compound  space group  system  functional  remark  result
polar orthorhombic (Pca21) HfO$_{2}$ with Er on 6.25% of the cation sites and compensating vacancies on 1.56% of the O sites  -  (001) layer, 0% biaxial strain, one quasi-random Hf$_{30}$Er$_{2}$O$_{63}$ structure, lowest polarization-inversion path found with no constraint on the path, 32 formula units  r2SCAN+rVV10  not checked against measurements; the path passes a structure below both polar states  switching barrier 34.1 meV per formula unit
amorphous SiO$_{2}$ surface carrying 4.1 × 10¹⁴ OH/cm²  -  band of the O-H stretch of OH bonded to Hf (one mode per cell) at the reacting site after the step (O)2HfCl2* + H2O → (O)2HfCl(OH)* + HCl (earlier: HfCl4 binds at O-H and loses Cl as HCl, then the grafted group loses Cl as HCl to another O-H), computational cell 1.5 nm² in area  PBEsol  not checked against measurements; one small patch, and a learned potential made the glass; the product may have lower forms; rough, from few k-points  infrared intensity (per cell, summed over both in-plane directions) 130 km/mol
elementary step Si$_{2}$H$_{6}$* + Br* → SiH$_{3}$SiH$_{2}$* + HBr* on HfSi(210) with Si termination (b < c < a setting)  -  -  r2SCAN+rVV10//rev-vdW-DF2  not checked against measurements; an adsorbate has partly split  reaction energy (each species adsorbed separately) 1.25 eV
a bilayer of WSiGeN4 (N-Ge-N-W-N-Si-N from the bottom) on WSiGeN4 (N-Si-N-W-N-Ge-N from the bottom) in AbBcBbA BaAcAaB stacking  -  sites lettered from the bottom, anions in capitals  rev-vdW-DF2  not checked against measurements  interlayer spacing between the facing atomic planes 2.829 Å; interlayer shear mode of rigid layers 17.7 cm-1; interlayer breathing mode of rigid layers 26.5 cm-1
Ru(PF$_{3}$)$_{5}$ on O-precovered Ru(0001) (5.0 O/nm²)  -  slab area 1.59 × 10⁻¹⁴ cm² per cell  optB88-vdW//rev-vdW-DF2  the same calculation in rev-vdW-DF2 missed its lab check on clean surfaces  adsorption energy (negative if bound) -0.93 eV; change in adsorption energy from the clean surface (positive if weaker) -0.19 eV
gas-phase formation of InH$_{3}$ and SiH$_{3}$CH$_{3}$ from InH$_{2}$(CH$_{3}$) and SiH$_{4}$ via ligand exchange  -  -  ωB97X-D3(BJ)  -  activation entropy at 298 K and 1 bar (from separated reactants, singlet path) -150.9 J/(mol K); zero-point contribution to the activation enthalpy (from separated reactants, singlet path) 10.5 kJ/mol
monoclinic HfO2  P21/c  Ba on Hf's site next to Zr on Hf's site, charge -1, spin 1/2, about C1 symmetry, nucleus: Ba with 8 O at 2.38 to 3.28 Å, part of the defect, 4.43 Å from the atom with the most spin  PBEsol on HSE06 geometries  this charge is never the stable one  quadrupole coupling eQVzz/h of ¹³⁷Ba -117 MHz; net spin on the atom (in its Voronoi cell) 0.028 electrons
Ti substituting for Si at the coincidence interface of tetragonal WSi2(110) with Ti-terminated TiN(111)  -  solute replacing the most compressed Si atom, one per 0.71 nm², 4:9 surface-cell coincidence, 0.2° rotation, strain on TiN 1.2% and 0.4%  r2SCAN  not checked against measurements; an idealized interface, with no sites tried inside the TiN  segregation energy from a substitutional site in bulk WSi2 (negative if bound) 0.16 eV
SiH$_{3}$Cl* dissociation to SiH$_{2}$Cl* and H* on the Ni/Si-terminated NiSi(111) surface at a preadsorbed Ni coverage of 7.8 nm⁻²  -  slab area 1.16 × 10⁻¹⁴ cm² per cell  harmonic transition-state theory on RPBE//rev-vdW-DF2  an adsorbed state may be short-lived; it may split as it lands; the saddle is mainly another motion than the bond's breaking  log10 of the forward rate constant in s⁻¹ (200 °C) 13.0; log10 of the forward rate constant in s⁻¹ (300 °C) 13.1; log10 of the forward rate constant in s⁻¹ (400 °C) 13.1
AlN(0001), with three F for every four top Al atoms  -  surface Al atom (bonded to 3 N; 1.9 Å below the adsorbate-free surface's top heavy atom) beside intact adsorbed ZnEt2, coverage 1.00 per nm²  r2SCAN+rVV10  the slab has an unscreened polarization field; at best metastable, as a reacted form is lower; a bond of the surface opens  shortest bond length Al-N 1.84 Å; longest bond length Al-N 1.85 Å
amorphous SiO_x (x = 1.5) in a supercell of composition Si$_{44}$O$_{66}$  -  reaction Si-O + H2 → Si-H + H-O of one molecule with one Si-O bond, at one 1.65 Å bond picked for a low product, with the attacked Si bonded to 2 O and 2 Si, and the leaving O to 2 Si at an angle of 153° to the bond  transition-state theory on r2SCAN+rVV10  not checked against measurements; the glass is a bond-switching model; may be several orders of magnitude too high; no tunnelling or back reaction  log10 of the rate constant in s⁻¹ (once the molecule is beside the bond, 25 °C) -21.4; log10 of the rate per bond in s⁻¹ (in equilibrium with the gas at 1 bar, 25 °C) -28.5
Ge(110), with one H on each top Ge atom  -  etch step (*Ge)(*GeH)2GeH → the surface without it + GeH2(g) (GeH2 leaving, with its neighbour's H), 1.36 nm² cell  RPBE//r2SCAN+rVV10  r2SCAN+rVV10 missed its lab check on barriers; for the first to leave a perfect terrace; the products lie above the transition state; the saddle covers only part of the step  activation barrier 2.31 eV; overall barrier (largest rise from any state to a later one, desorption included) 3.23 eV